Relaxed structures from a DFT study of Zr on La's site next to interstitial H in La2O3 (P-3m1)

They can include metastable forms, forms that only their symmetry keeps from distorting, and reference structures, such as a clean host or a free molecule. Many lattices were held, and may come from another functional. Learned potentials proposed many of the starting structures, and made any amorphous part.

A supercell with the defect (1 H, 47 La, 72 O and 1 Zr atoms, charge -2), relaxed in r2SCAN:
121
Lattice="0 13.6321 0 11.8057 -6.816 0 0 -6.816 -12.254" pbc="T T T"
O 7.779 -6.881 -12.156
O 1.961 -3.34 -12.159
O 3.936 -0.027 -12.235
O 5.921 3.347 -12.155
O 11.789 -13.378 -12.124
O 5.773 -3.461 -12.136
O 2.164 3.232 -12.111
La 9.816 -7.905 -10.775
La 7.738 -4.618 -10.8
La 5.918 -1.186 -10.759
La 9.924 -1.073 -10.823
La 0.1 2.318 -10.812
La 1.98 5.686 -10.773
La 5.9 -8.018 -10.746
La 0.017 -4.515 -10.735
La 3.892 -4.519 -10.732
La 1.981 -1.129 -10.714
La 3.957 2.257 -10.718
La 7.861 2.261 -10.726
O 9.836 -5.593 -10.236
O 7.94 -2.314 -10.243
O 7.889 -9.101 -10.076
O 11.789 -9.008 -10.067
O 5.836 -5.73 -10.085
O 5.949 1.069 -10.06
O 9.832 1.163 -10.057
O 0.039 4.571 -10.088
O 1.962 -5.68 -10.031
O 3.936 -2.265 -10.029
O 1.976 1.12 -10.014
O 3.927 4.53 -10.033
O 7.823 -4.561 -8.387
O 9.84 -1.138 -8.367
O 11.793 -11.319 -8.259
O 5.901 -7.979 -8.296
O 9.811 -7.896 -8.345
O 3.929 -4.549 -8.263
O 11.802 -4.523 -8.339
O 5.938 -1.186 -8.316
O 7.864 2.273 -8.285
O 1.983 5.685 -8.287
O 1.986 -1.132 -8.24
O 3.963 2.235 -8.229
La 9.83 -5.647 -7.701
La 7.901 -2.287 -7.69
La 0.009 4.568 -7.668
La 11.795 -9.032 -7.633
La 5.897 -5.709 -7.638
La 3.949 -2.293 -7.602
La 5.948 1.099 -7.597
La 9.83 1.115 -7.642
La 1.936 1.156 -7.617
La 3.931 4.517 -7.614
La 7.868 4.547 -7.628
La 1.938 7.959 -7.621
O 7.851 -6.784 -6.177
O 11.727 -6.771 -6.225
O 9.778 -3.411 -6.187
O 7.909 -0.046 -6.198
O 11.771 -0.025 -6.198
O 1.921 3.416 -6.161
O 5.925 -3.456 -6.128
O 1.968 -3.41 -6.141
O 4.008 -0.046 -6.051
O 5.958 3.422 -6.108
O 9.799 3.461 -6.118
O 3.946 6.775 -6.107
La 9.841 -7.964 -4.634
La 3.926 -4.623 -4.632
La 7.838 -4.542 -4.625
La 11.755 -4.525 -4.65
La 2.052 -1.138 -4.569
La 9.803 -1.143 -4.629
La 11.767 2.325 -4.644
La 1.956 5.647 -4.628
La 5.858 5.654 -4.606
La 5.842 -1.135 -4.526
La 3.937 2.171 -4.536
La 7.961 2.367 -4.522
O 0.073 -2.199 -4.057
O 9.813 -5.652 -3.971
O 3.919 -2.417 -3.978
O 11.776 -2.259 -3.972
O 1.849 1.146 -4.034
O 9.857 1.058 -3.982
O 3.917 4.487 -3.968
O 1.941 7.918 -4.008
O 7.857 -2.264 -3.943
O 6 1.165 -3.933
O 7.809 4.647 -3.937
O 5.911 7.918 -3.939
H 3.772 -0.109 -2.951
O 7.861 -4.522 -2.166
O 0.031 2.309 -2.192
O 1.979 5.657 -2.196
O 10.026 5.796 -2.172
O 3.967 9.057 -2.178
O 0.185 9.204 -2.197
O 5.921 -1.243 -2.095
O 9.842 -1.079 -2.135
O 3.861 2.315 -2.12
O 5.919 5.65 -2.111
O 1.591 -1.378 -2.031
O 7.788 2.244 -1.978
Zr 11.492 4.371 -1.888
La 3.817 -2.264 -1.551
La 1.933 0.991 -1.577
La 9.904 1.26 -1.585
La 8 4.564 -1.563
La 9.868 -5.602 -1.506
La 7.9 -2.264 -1.487
La 5.78 1.052 -1.53
La 3.934 4.537 -1.486
La 0.006 4.57 -1.515
La 2.022 7.932 -1.512
La 5.931 7.941 -1.5
O 10.261 3.651 -0.309
O 7.963 6.845 -0.053
O 0.084 6.898 -0.054
O 9.869 -3.369 -0.029
O 3.816 -0.074 -0.017
